Computed values

Crystal  Space group  Method  Formation energy per atom [eV atom⁻¹]
K₃RbGe₂As₄  Cm  PET-MAD-S 1.6 (machine-learned potential)  -0.52